Computed values

La6Bi3SbTe2 in C2/m, monoclinic, neutral V_Bi (site 2 of 2), 36-atom cell by r2SCAN → average outward displacement of the defect's nearest neighbors 0.022 angstrom, largest host-atom relaxation distance 0.053 angstrom
Y2H2BrI3 in P3m1, neutral Y vacancy (site 1 of 2), 32-atom cell by r2SCAN+D3(BJ) → average outward displacement of the defect's nearest neighbors 0.359 angstrom, largest host-atom relaxation distance 0.359 angstrom
strontium magnesium sulfide Sr2MgS3 in P-3m1, trigonal, neutral V_Mg, 24-atom cell by r2SCAN → average outward displacement of the defect's nearest neighbors 0.121 angstrom, largest host-atom relaxation distance 0.144 angstrom
Ga6AsSb5 in C2, monoclinic, neutral Sb_Ga (site 3 of 3), 36-atom cell by r2SCAN → average outward displacement of the defect's nearest neighbors 0.241 angstrom, largest host-atom relaxation distance 0.444 angstrom
Ta6W5Mo in Immm, neutral Ta vacancy (next to 1 Mo and 7 W), 24-atom cell by r2SCAN → average outward displacement of the defect's nearest neighbors -0.062 angstrom, largest host-atom relaxation distance 0.070 angstrom
Ti4Mo3Al9 intermetallic in P4/mmm, tetragonal, neutral V_Ti (site 3 of 3), 32-atom cell by r2SCAN → average outward displacement of the defect's nearest neighbors -0.044 angstrom, largest host-atom relaxation distance 0.212 angstrom
CaMg2Rh intermetallic in Cmcm, orthorhombic, neutral V_Ca, 32-atom cell by r2SCAN → average outward displacement of the defect's nearest neighbors -0.026 angstrom, largest host-atom relaxation distance 0.303 angstrom
Ga3BNP3 in Amm2, orthorhombic, neutral Ga_B, 48-atom cell by r2SCAN → average outward displacement of the defect's nearest neighbors 0.279 angstrom, largest host-atom relaxation distance 0.282 angstrom
RbKAlF5 in Pmmm, neutral Al vacancy, 32-atom cell by r2SCAN → average outward displacement of the defect's nearest neighbors 0.262 angstrom, largest host-atom relaxation distance 0.373 angstrom
YNi2GeP in I4mm, tetragonal, neutral V_Ge, 25-atom cell by r2SCAN → average outward displacement of the defect's nearest neighbors -0.035 angstrom, largest host-atom relaxation distance 0.057 angstrom
silver zinc gallium selenide AgZnGaSe3 in Cm, monoclinic, neutral Zn_Ga, 36-atom cell by r2SCAN → average outward displacement of the defect's nearest neighbors 0.021 angstrom, largest host-atom relaxation distance 0.075 angstrom
barium palladium boride BaPd4B in Pnma, orthorhombic, neutral V_Ba, 24-atom cell by r2SCAN → average outward displacement of the defect's nearest neighbors -0.037 angstrom, largest host-atom relaxation distance 0.261 angstrom
magnesium cadmium sulfide MgCd2S3 in Cm, monoclinic, neutral V_S (site 1 of 6), 36-atom cell by r2SCAN → average outward displacement of the defect's nearest neighbors -0.199 angstrom, largest host-atom relaxation distance 0.848 angstrom
Sc3Ir2CoSn3 intermetallic in P-62m, hexagonal, neutral Sn_Ir, 27-atom cell by r2SCAN → average outward displacement of the defect's nearest neighbors 0.160 angstrom, largest host-atom relaxation distance 0.203 angstrom
V8Co in I4/mmm, neutral V vacancy (next to 1 Co and 13 V), 27-atom cell by r2SCAN (remark: doubtful: a label or description may not fit the structure that was computed) → average outward displacement of the defect's nearest neighbors -0.033 angstrom
W3Ru3Pt2 in Pmmm, neutral Ru-on-W antisite (next to 4 Pt, 4 Ru and 4 W), 32-atom cell by r2SCAN → average outward displacement of the defect's nearest neighbors -0.014 angstrom, largest host-atom relaxation distance 0.033 angstrom
indium gallium aluminum phosphide In2GaAl3P6 in C2, monoclinic, neutral Al_In (site 1 of 2), 36-atom cell by r2SCAN → average outward displacement of the defect's nearest neighbors -0.135 angstrom, largest host-atom relaxation distance 0.142 angstrom
Ag2ZnSnS2Te2 in Fmm2, orthorhombic, neutral V_S, 32-atom cell by r2SCAN → average outward displacement of the defect's nearest neighbors -0.249 angstrom, largest host-atom relaxation distance 0.917 angstrom
yttrium tungsten oxide Y3WO7 in C2221, orthorhombic, neutral Y_W, 44-atom cell by r2SCAN → average outward displacement of the defect's nearest neighbors 0.234 angstrom, largest host-atom relaxation distance 0.423 angstrom
potassium thallium chloride K2TlCl3 in Immm, orthorhombic, neutral V_Cl (site 2 of 2), 30-atom cell by HSE06 → average outward displacement of the defect's nearest neighbors -0.013 angstrom, largest host-atom relaxation distance 0.387 angstrom
Ag6Mo2O7F3Cl in P3m1, trigonal, neutral V_F, 38-atom cell by PBEsol (remark: doubtful: the result may have an error that comes from the set-up or the analysis) → average outward displacement of the defect's nearest neighbors 0.116 angstrom
ZnMnAsO in P4mm, tetragonal, neutral V_O, 32-atom cell by r2SCAN → average outward displacement of the defect's nearest neighbors 0.034 angstrom, largest host-atom relaxation distance 0.153 angstrom
La4Ni3Sb8 in P-4m2, neutral Ni vacancy (site 2 of 3), 30-atom cell by r2SCAN → average outward displacement of the defect's nearest neighbors -0.061 angstrom, largest host-atom relaxation distance 0.066 angstrom
PdIn6 in P4/mmm, neutral Pd-on-In antisite (site 3 of 3), 28-atom cell by r2SCAN → average outward displacement of the defect's nearest neighbors 0.186 angstrom, largest host-atom relaxation distance 0.515 angstrom